DFT results

crystal  space group  theory  result
BaAgAl3  I4mm  HSE06  elastic constant C33 84.09 GPa; elastic constant C44 41.54 GPa; Poisson's ratio (Hill average) 0.244; longitudinal speed of sound in a polycrystal 4.677 km/s; transverse speed of sound in a polycrystal 2.723 km/s; elastic Debye temperature 313.9 K
GeSeO  P31, no. 144  LDA  mean electron mass 0.29 m_e